Computed values

r²SCAN+SOC gives intermetallic V₃Ir₂Pt (P4/mmm) a magnetic anisotropy constant K of 1.05 MJ/m³ and an E_MCA of 0.27 meV per magnetic atom. r²SCAN+rVV10 gives C₁₈H₁₈FNO (P-1) a distance to the convex hull of 190 meV/atom, a cohesive energy per atom of 4.99 eV/atom and a D_calc of 1.41 g/cc.